Within HSE06 on r²SCAN geometries, an In atom (neighbours O at 2.12, 2.15, 2.19, 2.21 and 2.38 Å; nearest metal In at 3.13 Å; 2.16 Å from the defect) at an O vacancy holding one H (charge 0; as H on metal; the missing O was bonded to 2 In and 1 Ga; nearest metals In at 1.7 Å, Ga at 2.0 Å, In at 2.2 Å, Zn at 3.8 Å and In at 3.9 Å) in a-InGaZnO (In:Ga:Zn = 2:1:1) (remark: not checked against measurements; a learned potential made the glass; it may ionize in a larger cell; this method's Ga and In couplings were 30 to 70% too small in two measured radicals; the isotropic part lacks core polarization; this form is never the stable one in HSE06) is found to have an isotropic hyperfine constant A_iso of ¹¹⁵In of 1958 MHz, a principal ¹¹⁵In hyperfine coupling constant of least magnitude of 1903 MHz, an A_mid(¹¹⁵In) (hyperfine principal value of intermediate magnitude) of 1904 MHz and a ¹¹⁵In A-tensor principal value (largest by absolute value) of 2067 MHz.
An In atom (neighbours O at 2.07, 2.10, 2.12, 2.13 and 2.14 Å; nearest metal Ga at 3.30 Å; 3.12 Å from the defect) at an O vacancy with one H 2.2 Å away (charge 0; as H on metal; the missing O was bonded to 3 Ga; the metals nearest to the vacant site are Ga at 1.6 Å, Ga at 1.7 Å, Ga at 2.4 Å, Ga at 3.7 Å and Ga at 3.7 Å) in a-InGaZnO (In:Ga:Zn = 1:4:1) was studied in HSE06 on r²SCAN geometries (remark: not checked against measurements; a learned potential made the glass; this method's Ga and In couplings were 30 to 70% too small in two measured radicals; the isotropic part lacks core polarization; this form is never the stable one in HSE06), where its isotropic hyperfine constant A_iso of ¹¹⁵In equals -21.6 MHz, its principal ¹¹⁵In hyperfine coupling constant of least magnitude equals -18.9 MHz, its A_mid(¹¹⁵In) (hyperfine principal value of intermediate magnitude) equals -22.7 MHz and its ¹¹⁵In A-tensor principal value (largest by absolute value) equals -23.3 MHz.
An In atom (neighbours O at 2.06, 2.13, 2.16, 2.17 and 2.25 Å; nearest metal Zn at 3.05 Å; 5.23 Å from the defect) at an O vacancy holding one H (charge 0; as H on metal; the missing O was bonded to 2 Ga and 1 Zn; nearest metals Ga at 1.7 Å, Zn at 1.9 Å, Ga at 2.3 Å, Zn at 3.0 Å and In at 3.4 Å) in amorphous In-Ga-Zn oxide (In:Ga:Zn = 2:1:2) was studied in r²SCAN (remark: not checked against measurements; a learned potential made the glass; it may ionize in a larger cell; this method's Ga and In couplings were 30 to 70% too small in two measured radicals; the isotropic part lacks core polarization; this form is never the stable one in HSE06), where its isotropic hyperfine constant A_iso of ¹¹⁵In equals 199 MHz, its principal ¹¹⁵In hyperfine coupling constant of least magnitude equals 198 MHz, its A_mid(¹¹⁵In) (hyperfine principal value of intermediate magnitude) equals 198 MHz and its ¹¹⁵In A-tensor principal value (largest by absolute value) equals 200 MHz.
An In atom (neighbours O at 2.08, 2.10, 2.10, 2.17 and 2.38 Å; nearest metal Ga at 3.05 Å; 4.98 Å from the defect) at an O vacancy holding one H (charge 0; as H on metal; the missing O was bonded to 1 In and 2 Ga; nearest metals Ga at 1.8 Å, Ga at 2.2 Å, In at 2.2 Å, Ga at 2.9 Å and Ga at 3.3 Å) in amorphous In-Ga oxide (In:Ga = 1:5) was studied in LAK on r²SCAN geometries (remark: not checked against measurements; a learned potential made the glass; it may ionize in a larger cell; the isotropic part lacks core polarization; this form is never the stable one in HSE06), where its isotropic hyperfine constant A_iso of ¹¹⁵In equals 173 MHz, its principal ¹¹⁵In hyperfine coupling constant of least magnitude equals 169 MHz, its A_mid(¹¹⁵In) (hyperfine principal value of intermediate magnitude) equals 169 MHz and its ¹¹⁵In A-tensor principal value (largest by absolute value) equals 180 MHz.
An In atom (neighbours O at 2.03, 2.16, 2.17, 2.18, 2.25 and 2.36 Å; nearest metal In at 3.15 Å; 5.31 Å from the defect) at an O vacancy with one H 4.0 Å away (charge 0; as H on metal; the missing O was bonded to 4 Zn; the metals nearest to the vacant site are Zn at 1.7 Å, Zn at 1.9 Å, Zn at 2.0 Å, In at 2.5 Å and Zn at 3.2 Å) in amorphous In-Ga-Zn oxide (In:Ga:Zn = 5:1:6) was studied in HSE06 on r²SCAN geometries (remark: not checked against measurements; a learned potential made the glass; it may ionize in a larger cell; this method's Ga and In couplings were 30 to 70% too small in two measured radicals; the isotropic part lacks core polarization; this form is never the stable one in HSE06), where its isotropic hyperfine constant A_iso of ¹¹⁵In equals 88.0 MHz, its principal ¹¹⁵In hyperfine coupling constant of least magnitude equals 86.0 MHz, its A_mid(¹¹⁵In) (hyperfine principal value of intermediate magnitude) equals 86.0 MHz and its ¹¹⁵In A-tensor principal value (largest by absolute value) equals 93.0 MHz.
Within r²SCAN, an In atom (neighbours O at 2.11, 2.14, 2.16, 2.26, 2.27 and 2.35 Å; nearest metal Zn at 3.00 Å; 5.82 Å from the defect) at an O vacancy holding one H (charge 0; as H on metal; the missing O was bonded to 1 Ga and 2 Zn; nearest metals Zn at 1.6 Å, Zn at 1.8 Å, Ga at 2.2 Å, Zn at 3.3 Å and Ga at 3.3 Å) in low-density non-crystalline InGaZnO₄ (mass density 5.53 g/cm³) (remark: not checked against measurements; a learned potential made the glass; this method's Ga and In couplings were 30 to 70% too small in two measured radicals; the isotropic part lacks core polarization; this form is never the stable one in HSE06) is found to have an isotropic hyperfine constant A_iso of ¹¹⁵In of 48.9 MHz, a principal ¹¹⁵In hyperfine coupling constant of least magnitude of 47.1 MHz, an A_mid(¹¹⁵In) (hyperfine principal value of intermediate magnitude) of 47.2 MHz and a ¹¹⁵In A-tensor principal value (largest by absolute value) of 52.3 MHz.
An In atom (neighbours O at 2.06, 2.06, 2.19 and 2.20 Å; nearest metal Zn at 2.73 Å; 1.78 Å from the defect) with the most spin in its sphere at an O vacancy with one H 2.6 Å away (charge 0; as H on metal; the missing O was bonded to 3 In and 1 Zn; the metals nearest to the vacant site are In at 1.8 Å, Zn at 1.9 Å, In at 2.2 Å, In at 2.7 Å and In at 3.4 Å) in amorphous indium zinc oxide with an atomic In:Zn ratio of 2:1 was studied in LAK on r²SCAN geometries (remark: not checked against measurements; a learned potential made the glass; the structure isn't a minimum in HSE06; it may ionize in a larger cell; the isotropic part lacks core polarization; this form is never the stable one in HSE06), where its isotropic hyperfine constant A_iso of ¹¹⁵In equals 1832 MHz, its principal ¹¹⁵In hyperfine coupling constant of least magnitude equals 1730 MHz, its A_mid(¹¹⁵In) (hyperfine principal value of intermediate magnitude) equals 1735 MHz and its ¹¹⁵In A-tensor principal value (largest by absolute value) equals 2031 MHz.
Within LAK on r²SCAN geometries, an In atom (neighbours O at 2.11, 2.14, 2.16 and 2.21 Å; nearest metal In at 2.90 Å; 2.14 Å from the defect) with the most spin in its sphere at an O vacancy with one H 3.4 Å away (charge 0; as H on metal; the missing O was bonded to 2 In and 1 Ga; the metals nearest to the vacant site are In at 2.0 Å, In at 2.1 Å, In at 3.4 Å, In at 3.5 Å and In at 3.7 Å) in amorphous indium gallium oxide with an atomic In:Ga ratio of 3:1 (remark: not checked against measurements; a learned potential made the glass; the isotropic part lacks core polarization; this form is never the stable one in HSE06) is found to have an isotropic hyperfine constant A_iso of ¹¹⁵In of 2520 MHz, a principal ¹¹⁵In hyperfine coupling constant of least magnitude of 2446 MHz, an A_mid(¹¹⁵In) (hyperfine principal value of intermediate magnitude) of 2449 MHz and a ¹¹⁵In A-tensor principal value (largest by absolute value) of 2667 MHz.
An In atom (neighbours O at 2.09, 2.11, 2.16, 2.18, 2.22 and 2.29 Å; nearest metal Ga at 2.88 Å; 4.66 Å from the defect) at an O vacancy with one H 2.5 Å away (charge 0; as H on metal; the missing O was bonded to 1 In and 3 Ga; the metals nearest to the vacant site are Ga at 1.8 Å, Ga at 2.0 Å, Ga at 2.3 Å, In at 2.6 Å and Ga at 3.2 Å) in amorphous indium gallium oxide with an atomic In:Ga ratio of 1:2 was studied in r²SCAN (remark: not checked against measurements; a learned potential made the glass; this method's Ga and In couplings were 30 to 70% too small in two measured radicals; the isotropic part lacks core polarization; this form is never the stable one in HSE06), where its isotropic hyperfine constant A_iso of ¹¹⁵In equals 62.5 MHz, its principal ¹¹⁵In hyperfine coupling constant of least magnitude equals 61.4 MHz, its A_mid(¹¹⁵In) (hyperfine principal value of intermediate magnitude) equals 61.7 MHz and its ¹¹⁵In A-tensor principal value (largest by absolute value) equals 64.5 MHz.
The metal with the most spin at an O vacancy holding one H (charge 0; with one electron trapped on metals) in amorphous indium zinc oxide with an atomic In:Zn ratio of 1:5 was studied in HSE06 on r²SCAN geometries (remark: not checked against measurements; a learned potential made the glass; this method's Ga and In couplings were 30 to 70% too small in two measured radicals; the isotropic part lacks core polarization; such forms are almost never the stable ones; most sites may ionize in a larger cell; some sites aren't minima in HSE06; some sites have a separate and much higher structure than the next lower charge's), where its isotropic ¹¹⁵In hyperfine coupling, mean over 6 sites where that is In equals 3426 MHz, its ¹¹⁵In isotropic hyperfine parameter a_iso (lower end of the range over 6 sites where that metal is In) equals 1189 MHz, its Fermi-contact term of the ¹¹⁵In hyperfine interaction (highest value among 6 sites where that atom is In) equals 6745 MHz and its 1σ dispersion of A_iso(¹¹⁵In) among 6 sites where that is In equals 1965 MHz.
An In atom (neighbours O at 2.05, 2.09, 2.11, 2.15 and 2.24 Å; nearest metal Ga at 2.95 Å; 2.57 Å from the defect) at an O vacancy with one H 3.0 Å away (charge 0; as H on metal; the missing O was bonded to 2 In, 1 Ga and 1 Zn; the metals nearest to the vacant site are In at 1.9 Å, In at 2.0 Å, In at 2.6 Å, In at 2.9 Å and In at 3.4 Å) in a-InGaZnO (In:Ga:Zn = 2:3:1) was studied in LAK on r²SCAN geometries (remark: not checked against measurements; a learned potential made the glass; the structure isn't a minimum in HSE06; the isotropic part lacks core polarization; this form is never the stable one in HSE06), where its isotropic hyperfine constant A_iso of ¹¹⁵In equals 11.2 MHz, its principal ¹¹⁵In hyperfine coupling constant of least magnitude equals 7.7 MHz, its A_mid(¹¹⁵In) (hyperfine principal value of intermediate magnitude) equals 10.8 MHz and its ¹¹⁵In A-tensor principal value (largest by absolute value) equals 15.1 MHz.
An In atom (neighbours O at 2.03, 2.22, 2.29 and 2.30 Å; nearest metal In at 3.06 Å; 3.48 Å from the defect) with the most spin in its sphere at an O vacancy holding one H (charge 0; as H on metal; the missing O was bonded to 2 In and 1 Ga; nearest metals Ga at 2.1 Å, In at 2.4 Å, In at 2.8 Å, In at 3.2 Å and In at 3.5 Å) in amorphous In-Ga-Zn oxide (In:Ga:Zn = 10:1:1) was studied in r²SCAN (remark: not checked against measurements; a learned potential made the glass; it may ionize in a larger cell; this method's Ga and In couplings were 30 to 70% too small in two measured radicals; the isotropic part lacks core polarization; this form is never the stable one in HSE06), where its isotropic hyperfine constant A_iso of ¹¹⁵In equals 6015 MHz, its principal ¹¹⁵In hyperfine coupling constant of least magnitude equals 5930 MHz, its A_mid(¹¹⁵In) (hyperfine principal value of intermediate magnitude) equals 5936 MHz and its ¹¹⁵In A-tensor principal value (largest by absolute value) equals 6180 MHz.
An In atom (neighbours O at 2.07, 2.12, 2.15 and 2.20 Å; nearest metal Ga at 2.94 Å; 1.98 Å from the defect) with the most spin in its sphere at an O vacancy with one H 2.8 Å away (charge 0; as H on metal; the missing O was bonded to 1 In, 1 Ga and 2 Zn; the metals nearest to the vacant site are Ga at 2.0 Å, In at 2.0 Å, Zn at 2.2 Å, Zn at 2.5 Å and In at 3.6 Å) in a-InGaZnO (In:Ga:Zn = 3:2:1) was studied in r²SCAN (remark: not checked against measurements; a learned potential made the glass; it may ionize in a larger cell; this method's Ga and In couplings were 30 to 70% too small in two measured radicals; the isotropic part lacks core polarization; this form is never the stable one in HSE06), where its isotropic hyperfine constant A_iso of ¹¹⁵In equals 2039 MHz, its principal ¹¹⁵In hyperfine coupling constant of least magnitude equals 1984 MHz, its A_mid(¹¹⁵In) (hyperfine principal value of intermediate magnitude) equals 1989 MHz and its ¹¹⁵In A-tensor principal value (largest by absolute value) equals 2143 MHz.
An In atom (neighbours O at 2.10, 2.16, 2.19, 2.20 and 2.23 Å; nearest metal Zn at 2.95 Å; 2.63 Å from the defect) at an O vacancy with one H 3.9 Å away (charge 0; as H on metal; the missing O was bonded to 1 In and 3 Zn; the metals nearest to the vacant site are In at 1.9 Å, Zn at 1.9 Å, In at 2.4 Å, In at 2.6 Å and Zn at 3.2 Å) in amorphous indium zinc oxide with an atomic In:Zn ratio of 1:2 was studied in r²SCAN (remark: not checked against measurements; a learned potential made the glass; it may ionize in a larger cell; this method's Ga and In couplings were 30 to 70% too small in two measured radicals; the isotropic part lacks core polarization; this form is never the stable one in HSE06), where its isotropic hyperfine constant A_iso of ¹¹⁵In equals 48.0 MHz, its principal ¹¹⁵In hyperfine coupling constant of least magnitude equals 45.0 MHz, its A_mid(¹¹⁵In) (hyperfine principal value of intermediate magnitude) equals 45.5 MHz and its ¹¹⁵In A-tensor principal value (largest by absolute value) equals 53.6 MHz.